## Cd3Zn3S4Se2 [C2/m]
MACE-MPA-0+D3(BJ) (machine-learned potential) results
G_Hill: 27.81 GPa
modulus of elasticity (Hill average): 74.17 GPa
Poisson's ratio (Voigt–Reuss–Hill average): 0.334
longitudinal sound speed in the polycrystalline material: 4.301 km s⁻¹
polycrystalline transverse sound velocity: 2.150 km s⁻¹
Debye characteristic temperature from elastic data: 269.8 K

## Cu2CoPbSe4 [I-42m]
PET-OMat-S (machine-learned potential) results
G_Hill: 12.46 GPa
modulus of elasticity (Hill average): 34.74 GPa
C11: 69.81 GPa
C12: 51.30 GPa
C13: 48.94 GPa
C33: 58.98 GPa

## Co3Zn2Sn [P-3m1]
PET-OMat-S (machine-learned potential) results
G_Hill: 67.89 GPa
modulus of elasticity (Hill average): 177.7 GPa
C11: 270.4 GPa
C12: 107.8 GPa
C13: 88.61 GPa
C33: 283.9 GPa

## VCrMo2C2N2 [P-3m1]
MACE-MPA-0 (machine-learned potential) results
G_Hill: 172.1 GPa
modulus of elasticity (Hill average): 450.2 GPa
C11: 594.2 GPa
C12: 261.9 GPa
C13: 263.3 GPa
C33: 779.9 GPa

## LaCo2SiN [Cmcm]
MACE-MPA-0 (machine-learned potential) results
G_Hill: 63.70 GPa
modulus of elasticity (Hill average): 164.4 GPa
Poisson's ratio (Voigt–Reuss–Hill average): 0.290
longitudinal sound speed in the polycrystalline material: 5.448 km s⁻¹
polycrystalline transverse sound velocity: 2.961 km s⁻¹
Debye characteristic temperature from elastic data: 411.4 K

## NbB4 [Immm]
PET-OMat-S (machine-learned potential) results
G_Hill: 174.8 GPa
modulus of elasticity (Hill average): 418.1 GPa
Poisson's ratio (Voigt–Reuss–Hill average): 0.196
longitudinal sound speed in the polycrystalline material: 9.709 km s⁻¹
polycrystalline transverse sound velocity: 5.970 km s⁻¹
Debye characteristic temperature from elastic data: 935.3 K

## Cd3SSeTe [Imm2]
Stillinger-Weber (force field) results
G_Hill: 27.72 GPa
modulus of elasticity (Hill average): 70.27 GPa
Poisson's ratio (Voigt–Reuss–Hill average): 0.267
longitudinal sound speed in the polycrystalline material: 3.961 km s⁻¹
polycrystalline transverse sound velocity: 2.232 km s⁻¹
Debye characteristic temperature from elastic data: 241.6 K

## Ti5Mn4Cu [P4/mmm]
MACE-MPA-0 (machine-learned potential) results
G_Hill: 58.34 GPa
modulus of elasticity (Hill average): 154.5 GPa
C11: 266.0 GPa
C12: 90.23 GPa
C13: 103.2 GPa
C33: 199.0 GPa

## Hf2Co3Zn [P-3m1]
SevenNet-0 (machine-learned potential) results
G_Hill: 23.33 GPa
modulus of elasticity (Hill average): 66.78 GPa
C11: 202.1 GPa
C12: 148.6 GPa
C13: 133.9 GPa
C33: 221.4 GPa

## Li3MgMo2Pd18 [I4mm]
SevenNet-0 (machine-learned potential) results
G_Hill: 36.01 GPa
modulus of elasticity (Hill average): 99.08 GPa
C11: 195.7 GPa
C12: 90.78 GPa
C13: 117.7 GPa
C33: 153.3 GPa

## Co5Al [P4/mmm]
PET-OMat-S (machine-learned potential) results
G_Hill: 74.07 GPa
modulus of elasticity (Hill average): 195.0 GPa
C11: 255.7 GPa
C12: 100.3 GPa
C13: 170.0 GPa
C33: 200.8 GPa

## ZrOsCoGa [F-43m]
PET-OMat-S (machine-learned potential) results
G_Hill: 69.85 GPa
modulus of elasticity (Hill average): 186.0 GPa
C11: 256.6 GPa
C12: 147.6 GPa
C44: 82.46 GPa
Poisson's ratio (Voigt–Reuss–Hill average): 0.331

## TaSn2 [P6422]
PET-OMAD-S (machine-learned potential) results
G_Hill: 71.23 GPa
modulus of elasticity (Hill average): 180.3 GPa
energy per atom referenced to the Fddd structure: 106.5 meV/atom
Poisson's ratio (Voigt–Reuss–Hill average): 0.266
longitudinal sound speed in the polycrystalline material: 4.405 km s⁻¹
polycrystalline transverse sound velocity: 2.488 km s⁻¹

## ZnS [P4_2/mnm]
Stillinger-Weber (force field) results
G_Hill: 30.11 GPa
modulus of elasticity (Hill average): 81.40 GPa
C11: 112.0 GPa
C12: 77.49 GPa
C13: 73.49 GPa
C33: 158.2 GPa
observed: ZnS (F-43m): Young's modulus = 74 GPa (polycrystal, CVD, treated at high temperature and pressure); ZnS (β, F-43m): shear modulus = 31.8 GPa (polycrystal)

## RuFe3Al4 [P4/mmm]
PET-OMat-S (machine-learned potential) results
G_Hill: 74.94 GPa
modulus of elasticity (Hill average): 195.2 GPa
C11: 213.6 GPa
C12: 116.0 GPa
C13: 153.7 GPa
C33: 223.4 GPa

## ZnAl4As4Te [R3m], on the lattice of ZnAl4As4Se
MACE-MPA-0 (machine-learned potential) results
G_Hill: 30.69 GPa
modulus of elasticity (Hill average): 82.58 GPa
C11: 140.0 GPa
C12: 69.46 GPa
C13: 58.85 GPa
C33: 146.4 GPa

## Co2Cu4AgNi [Pmm2]
EAM (force field) results
G_Hill: 43.76 GPa
modulus of elasticity (Hill average): 117.7 GPa
Poisson's ratio (Voigt–Reuss–Hill average): 0.345
longitudinal sound speed in the polycrystalline material: 4.532 km s⁻¹
polycrystalline transverse sound velocity: 2.204 km s⁻¹
Debye characteristic temperature from elastic data: 318.4 K

## Cs2PtIClBr2 [Pm]
PET-OMat-S (machine-learned potential) results
G_Hill: 4.51 GPa
modulus of elasticity (Hill average): 11.29 GPa
Poisson's ratio (Voigt–Reuss–Hill average): 0.252
longitudinal sound speed in the polycrystalline material: 1.818 km s⁻¹
polycrystalline transverse sound velocity: 1.048 km s⁻¹
Debye characteristic temperature from elastic data: 97.24 K

## ZrTaW2C4 [C2/m]
MACE-MPA-0 (machine-learned potential) results
G_Hill: 156.3 GPa
modulus of elasticity (Hill average): 395.9 GPa
Poisson's ratio (Voigt–Reuss–Hill average): 0.266
longitudinal sound speed in the polycrystalline material: 6.219 km s⁻¹
polycrystalline transverse sound velocity: 3.510 km s⁻¹
Debye characteristic temperature from elastic data: 518.7 K

## MoGa12 [Im-3]
PET-OMat-S (machine-learned potential) results
G_Hill: 9.10 GPa
modulus of elasticity (Hill average): 20.62 GPa
C11: 30.11 GPa
C12: -1.02 GPa
C44: 6.26 GPa
Poisson's ratio (Voigt–Reuss–Hill average): 0.133

## V4Mn3Ru [Pmmm]
MACE-MPA-0 (machine-learned potential) results
G_Hill: 100.6 GPa
modulus of elasticity (Hill average): 263.2 GPa
Poisson's ratio (Voigt–Reuss–Hill average): 0.308
longitudinal sound speed in the polycrystalline material: 6.769 km s⁻¹
polycrystalline transverse sound velocity: 3.564 km s⁻¹
Debye characteristic temperature from elastic data: 513.8 K

## CdBeTiSe4 [I-4]
PET-MAD-S 1.6 (machine-learned potential) results
G_Hill: 15.98 GPa
modulus of elasticity (Hill average): 41.44 GPa
C11: 46.02 GPa
C12: 22.54 GPa
C13: 29.97 GPa
C33: 53.17 GPa

## Zr2HfRh3 [Immm]
PET-OMat-S (machine-learned potential) results
G_Hill: 45.79 GPa
modulus of elasticity (Hill average): 125.8 GPa
Poisson's ratio (Voigt–Reuss–Hill average): 0.373
longitudinal sound speed in the polycrystalline material: 4.717 km s⁻¹
polycrystalline transverse sound velocity: 2.120 km s⁻¹
Debye characteristic temperature from elastic data: 270.7 K

## In3Ga4AlSb8 [Pm]
PET-OMAD-S (machine-learned potential) results
G_Hill: 21.95 GPa
modulus of elasticity (Hill average): 56.59 GPa
Poisson's ratio (Voigt–Reuss–Hill average): 0.289
empirically predicted hardness HV: 3.314 GPa
longitudinal sound speed in the polycrystalline material: 3.678 km s⁻¹
polycrystalline transverse sound velocity: 2.003 km s⁻¹